First-principles data

- gaseous [Zn(acac)2]2, acac: acetylacetonato: PBE0-D3(BJ) permanent dipole moment 0.02 D, HOMO level -6.44 eV, computed E$_{gap}$ (HOMO-LUMO) 5.29 eV, zero-point vibrational correction 1188.7 kJ mol⁻¹, S°(298 K) 910 J/(mol K), harmonic wavenumber of the strongest infrared band 1646 cm⁻¹
- 3-hexyne adsorbed on bare RuO2(110), associative (non-dissociative) adsorption at 0.85 nm⁻²: rev-vdW-DF2 (remark: the same calculation in r2SCAN+rVV10 missed its lab check) adsorption energy E$_{ads}$ (negative = exothermic) -2.58 eV
- F interstitial defect in amorphous InGaZnO$_4$, cooling rate = 3 K/ps, fluoride site at q = -1, F–Ga bond lengths 2.00 and 2.05 Å, Fermi level at the CBM, referenced to ½F$_2$: HISS (remark: a learned potential made the glass; not checked against measurements; one site in one model) charged-state formation energy (q = -1) -3.46 eV
- reactant complex of the gas-phase ligand exchange Cu(iPr-amd) + SiH2Cl2 → CuCl + SiH2ClN(C(CH3)(NCH(CH3)2))(CH(CH3)2), singlet; iPr-amd: N,N'-diisopropylacetamidinate: r2SCAN-D4//ωB97X-D3(BJ) (remark: not checked against measurements) H(298 K) − ΣH(free reactants, 298 K) -131.0 kJ mol⁻¹
- a free-standing (101) film of 3 cation layers cut from polar orthorhombic (Pca21) Hf0.5Zr0.5O2, polar axis c, Hf and Zr in alternate planes, bare, faces named by its polarization as cut: PBEsol on r2SCAN+rVV10 geometries (remark: not checked against measurements; the film left that phase as it relaxed, and what it became depends on the search) surface excess energy per unit area relative to the parent crystal, averaged over both sides 1.553 J/m², total energy relative to the bulk m-phase (P21/c) 1244.0 meV per cation, electron potential energy in vacuum outside the positive polar surface minus that outside the negative one 0.07 eV
- h-BN (P63/mmc), Pd on B's site: DFT-HSE06 shortest Pd–N bond length, q = -2 2.06 angstrom, displacement of Pd from the lattice site in charge state -2 1.20 angstrom, shortest Pd–N bond length, q = -3 2.09 angstrom, displacement of Pd from the lattice site in charge state -3 1.42 angstrom
- gas-phase reaction GaMe2F → GaMe2 + F: a collision-limit estimate on r2SCAN-D4//PBE0-D3(BJ) (remark: not checked against measurements) log10 k$_∞$ (s⁻¹), upper bound, 200 °C -45.0, log10 k$_∞$ (s⁻¹), upper bound, 300 °C -34.2, log10 k$_∞$ (s⁻¹), upper bound, 400 °C -26.6
- amorphous SiO2 with 4.1 OH per nm², S atom (in a molecule with no bond to the surface; bonded to H and C; accepting 2 H bonds from O) of intact adsorbed HexSH, coverage 0.69 per nm²: r2SCAN ΔSCF on r2SCAN+rVV10 geometries (remark: its lab check passed, but had no case like this; one small patch, and a learned potential made the glass; the surface is metastable, as it has a lower form) S 2p3/2 BE (vs. E$_{vac}$ of the adsorbate-free surface, one-point calibration to experiment) 169.17 eV
- one Ag atom on suspended single-layer 1H-WSe$_2$ with two adjacent Se2 double vacancies, each an empty column, adatom binding site, substrate supercell of 77 atoms: HSE06+rVV10 on r2SCAN+rVV10 geometries ε$_{HOMO}$ relative to E$_{vac}$ on the atom's side -5.16 eV, lowest unoccupied level relative to vacuum on the atom side -4.32 eV
- polar orthorhombic (Pca21) ZrO2 with Sr on 3.12% of the cation sites and Ta on 6.25% of the cation sites, stress-free, one quasi-random Zr29Ta2SrO64 cell: DFT-r2SCAN (remark: not checked against measurements) bulk modulus (Voigt–Reuss–Hill average) 195 GPa, polycrystalline shear modulus in the Hill approximation 102 GPa
- gaseous P(NMe2): r2SCAN-D4//PBE0-D3(BJ) energy of the triplet relative to the singlet 2.3 kJ mol⁻¹
- gas-phase dissociative electron attachment e⁻ + P(tBu) → P + tBu⁻: B2GP-PLYP-D3(BJ)//ωB97X-D3(BJ) (remark: not checked against measurements) thermochemical threshold at 0 K 2.51 eV
- gas-phase dissociative electron attachment e⁻ + InH2Et → InH2 + C2H5⁻: ωB97M-V//ωB97X-D3(BJ) (remark: not checked against measurements) thermochemical threshold at 0 K 2.75 eV
- antiparallel bilayer of PtSe2 on SnS2 in AbC CbA stacking, stacking written from the bottom layer up, anion sites capitalized, lattice mismatch fully accommodated by strain: HSE06-D3(BJ) on r2SCAN+rVV10 geometries (remark: not checked against measurements) ΔV (top vacuum − bottom vacuum) -40.7 mV
- Ti6O (P-31m), r2SCAN structure: LAK average Fermi velocity 2.77 ×10⁵ m/s
- the gas-phase ion-pair formation e⁻ + Ti(iPr)(OMe)3 → Ti(iPr)(OMe)2⁺ (rearranged) + OCH3⁻ + e⁻: r2SCAN-D4//ωB97X-D3(BJ) (remark: not checked against measurements) thermochemical threshold at 0 K 8.89 eV
- perovskite-type SrHfO$_3$ with 2 Ta on the Hf sublattice and 1 vacancy on the Sr sublattice per 8 formula units, lowest-energy config. found, stress = 0, SG P1, pseudocubic a ≤ b ≤ c, single domain, 0 K, const. strain: DFT (LDA) (remark: not checked against measurements; the cell is polar, so this may be a frozen ferroelectric's response) effective dielectric constant along the b axis over a ±1 MV/cm field range 35.0, induced dipole moment per unit volume along b at 1 MV/cm (dielectrically stiffer sense) 3.00 μC cm⁻², ESD at 1 MV/cm along b (stiffer bias polarity) 1.49 J/cm³, b-axis polarization induced by a 1 MV/cm field of the softer polarity 3.03 μC cm⁻², b-axis energy storage density (ESD) at 1 MV/cm in the softer sense 1.52 J/cm³
- 4H-silicon carbide, carbon–silicon divacancy, 4H polytype, charge 0, spin 1, on the hexagonal site of Si and the quasi-cubic site of C, about Cs symmetry, nucleus: Si with 4 C at 1.83 to 1.90 Å, 1.83 Å from the atom with the most spin: r2SCAN on HSE06 geometries (remark: the ground state is unsure; the isotropic part lacks core polarization) Fermi-contact hyperfine coupling a for silicon-29 11.0 MHz, axial spin-dipolar term b of the ²⁹Si A-tensor (A∥ = a$_{iso}$ + 2b) -0.48 MHz
- the gas-phase dissociative ionization e⁻ + Ge(tBu)Cl3 → GeCl3⁺ + tBu + 2 e⁻: B2GP-PLYP-D3(BJ)//ωB97X-D3(BJ) (remark: not checked against measurements) thermochemical threshold at 0 K 11.65 eV
- an isolated pair of neutral O and Rh atoms, lowest electronic state found: scalar-relativistic r2SCAN highest occupied molecular orbital energy at a separation of 1 Å -4.05 eV, highest occupied molecular orbital energy at a separation of 1.1 Å -4.15 eV, highest occupied molecular orbital energy at a separation of 1.2 Å -4.48 eV, highest occupied molecular orbital energy at a separation of 1.3 Å -4.92 eV, highest occupied molecular orbital energy at a separation of 1.4 Å -5.36 eV, highest occupied molecular orbital energy at a separation of 1.5 Å -5.52 eV
- amorphous mixed oxide of indium, gallium and zinc in the atomic proportions 4:1:1, Ga atom (neighbours O at 1.87, 1.90, 1.92 and 2.01 Å; H at 1.78 Å; nearest metal Ga at 3.13 Å; 1.78 Å from the defect) at an O vacancy holding one H (charge -1; as H on metal; the missing O was bonded to 1 In and 2 Ga; nearest metals Zn at 1.7 Å, In at 1.8 Å, In at 2.3 Å, In at 2.4 Å and Ga at 3.5 Å): LAK ΔSCF on r2SCAN geometries (remark: not checked against measurements; a learned potential made the glass; metals trap two of the electrons, and in HSE06 such forms are almost never as stable as charge +1; without the cell's charged background, about 0.2 eV higher per unit of positive charge) Ga 2p XPS binding energy shift vs. the mean over Ga atoms in the defect-free film -0.12 eV
- gaseous NbI3, name: niobium triiodide: ωB97M-V//ωB97X-D3(BJ) (remark: not checked against measurements; unsure, as CCSD(T) disagrees) first vertical ionization energy 7.73 eV
- clean (110)-oriented NiAl surface, Xe atom (no bond to the surface) of reacted XeF2 (split into Xe (with no bond to the surface) and 2 × F (on Al)), at a coverage of 1.08/nm²: r2SCAN ΔSCF on r2SCAN+rVV10 geometries (remark: its lab check passed, but had no case like this; other products may be lower; the hole is probably overscreened in this small cell) binding energy of the Xe 3d5/2 photoemission line (zero at the Fermi level, calibrated using one measured line) 670.30 eV
- bare W(110), N atom (in C8H23N4Zr; bonded to 2 C and Zr, and to 2 W of the surface) of reacted Zr(NMe2)4 (split into C8H23N4Zr (on W) and H (on W)), coverage 0.88 per nm²: r2SCAN ΔSCF on r2SCAN+rVV10 geometries (remark: its lab check passed, but had no case like this; other products may be lower) binding energy of the N 1s photoemission line (zero at the Fermi level, calibrated using one measured line) 399.04 eV
- bilayer of α-In2Se3-type Ga2Se3 (fourfold side down) in AbBcA AbBcA stacking, site letters run upward through the stack, cations lowercase and anions uppercase: rev-vdW-DF2 (remark: not checked against measurements; rough, as the gap is nearly or fully closed) ΔV (top vacuum − bottom vacuum) -1946.2 mV
- CH$_3$C(O)CHCHC(CC)CC* → CH$_2$C(O)CHCHC(CC)CC* + H* on Ru(10$\bar{1}$1): RPBE//rev-vdW-DF2 (remark: the barrier may be far too high, as the path may not begin at the reactant's lowest pose) activation energy (E$_a$) relative to the adsorbed reactant state 0.91 eV
- bare TiN(100), reaction Ru(PhEt)(Et-chd) → Ru(PhEt)* + Et-chd* (Ru(PhEt)(Et-chd) = (1-ethyl-1,4-cyclohexadiene)(ethylbenzene)ruthenium) at a full inhibitor layer of butanethiol (bound by BuSH → C4H9S* + ½ H2; 5.6 per nm²), 1.78 nm² cell, gas at 10 Pa: transition-state theory on r2SCAN+rVV10 (remark: not checked against measurements; from a constrained structure, not a true saddle; its electronic state is in doubt; the final products' energy is unknown; the inhibitors move aside, over an unknown barrier; the reference layer relaxed to a lower form; with estimated vibrations) lg(r$_{net}$ / s⁻¹) per site, competing pathways excluded, T = 150 °C -96.6, lg(r$_{net}$ / s⁻¹) per site, competing pathways excluded, T = 250 °C -78.4, lg(r$_{net}$ / s⁻¹) per site, competing pathways excluded, T = 350 °C -66.0
- zinc oxide, O monovacancy next to the H interstitial, net spin moment: 1 μB for charge +2, 0 μB for charge +1, metastable defect configuration for charge +1: DD-r2SCAN (remark: one charge is never the lowest (negative U); the pair isn't bound at some charges) generalized coordinate change ΔQ, charge states +2/+1 6.13 amu^½ Å, peak atomic displacement for the +2/+1 charge-state pair 0.39 angstrom
- isolated Na atom on suspended single-layer h-BN with a V_B defect whose 3 nearest-neighbour atoms are replaced by O, adatom binding site, substrate supercell of 71 atoms: HSE06+rVV10 on r2SCAN+rVV10 geometries ε$_{HOMO}$ relative to E$_{vac}$ on the atom's side -2.67 eV, lowest unoccupied level relative to vacuum on the atom side -1.82 eV
- P21/c Hf$_{0.5}$Zr$_{0.5}$O$_2$ with 18.8% of the cations replaced by Bi, charge-balanced by O vacancies at 4.69% site concentration, zero external stress, random alloy modelled by one Hf$_{13}$Zr$_{13}$Bi$_6$O$_{61}$ SQS: DFT (LDA) direction-averaged clamped-strain static permittivity 20.9, smallest principal component of the clamped static dielectric tensor 18.6, middle principal static relative permittivity at fixed strain 21.0, maximum principal static dielectric constant, strain-clamped 23.2
- OH-terminated amorphous TiO$_2$ (4.1 OH nm⁻²), reaction HfCpCl3 → Hf(C5H5)Cl2* + Cl* (HfCpCl3 = trichloro(cyclopentadienyl)hafnium), in-plane cell area 1.46 nm²: optB88-vdW//r2SCAN+rVV10 (remark: r2SCAN+rVV10 missed its lab check on barriers; one patch of a glass that a learned potential made; the saddle may be that of another motion) E$_a$ from the adsorbed state 0.34 eV, ΔE$_{TS}$ (vs. separated reactants) -1.37 eV
- Al (Fm-3m), Se on Al's site at the top of the slip by 1/6[11-2] on (111): PBEsol on r2SCAN geometries (remark: not checked against measurements) segregation energy at the site closest to the fault plane (negative = bound) -0.178 eV